{"formula": "amorphous In-Ga-Zn oxide (In:Ga:Zn = 1:3:2)", "case": "11 O atoms (those within 4 Å of the defect) at an O vacancy (charge +2; the missing O was bonded to 1 In and 2 Ga; nearest metals In at 2.2 Å, Ga at 2.4 Å, Ga at 2.8 Å, Ga at 2.9 Å and Zn at 3.0 Å)", "xc": "r2SCAN", "remark": "not checked against measurements; a learned potential made the glass; without the cell's charged background, about 0.2 eV higher per unit of positive charge", "mean initial-state chemical shift in O 1s binding energy with respect to the same sites in the defect-free host [eV]": 0.18}
{"formula": "a Ga vacancy near the interface of pseudomorphic Al0.5Ga0.5N on GaN(0001)", "case": "6.2 Å into the GaN from interface 1, the Ga face, (0001), of GaN against Al0.5Ga0.5N, at a site bonded to 4 N", "xc": "HISS", "remark": "one site in one model; the defect moves or rebonds away from this site; the same calculation in HSE06 missed its lab check", "E_t − E_v (+4/+3), GaN [eV]": 0.55, "E_t − E_v (+3/0), GaN [eV]": 0.99}